Computed values

Task: estimate the r2SCAN result for TiCs₂F₂Br₂Cl₂ in Fmmm.
Answer: average volume per atom 30.5 A^3/atom